First-principles data

Calculations on the (010) surface of monoclinic Ti₂IrSi₂ in C2/m (thickness t = 7.7 Å) with hybrid DFT (HSE06) yield a vacuum work function of 4.63 eV.
Calculations on the (100) surface of tetragonal LaIr₂Al₂ in P4/nmm (thickness t = 12.8 Å) with r2SCAN+D3(BJ) yield a near-Fermi-level density of states (DOS, window half-width ≈ 0.2 eV) of 0.543 states/eV per atom.
With HISS, we obtain for the (001) surface of aragonite (CaCO₃) (thickness t = 7.9 Å) an ionization potential (IP) of 6.95 eV.
Calculations on a Se substitutional on S (Se_{S}) (site 2 of 6) in trigonal ordered HfS₁.₂Te₀.₈ in P3m1 (site fraction 1/18) with HSE06+D3(BJ) (remark: doubtful: the average over energy may be far from the value at the Fermi level itself, and can even change the other way) yield a near-Fermi-level density of states (DOS, window half-width ≈ 0.4 eV) of 0.130 states/eV per atom.
Calculations on a Pd substitutional on Cd (Pd_{Cd}) in hexagonal CdSe (site fraction 1/18) with TASK yield a total spin moment per cell of 2 Bohr magnetons and a maximum spin magnetic moment on a single atom of 0.935 Bohr magnetons.
Calculations on trigonal SnPtS₂Te₂ in P3m1 with DFT (LDA) (remark: doubtful: it includes the strain energy of another functional's geometry) yield a heat of formation of -0.40 eV atom⁻¹.
Calculations on an In substitutional on Sr (In_{Sr}) in tetragonal perovskite SrHfO₃ (site fraction 1/8) with DFT (LDA) (remark: doubtful: it includes the strain energy of another functional's geometry) yield a substitution energy of 5.62 eV.
With DFT (r2SCAN), we obtain for a neutral Cu interstitial in Ti4CuGaN2 in P-6m2 (32-atom cell, from the pure elements) a ΔE_f of -0.23 eV.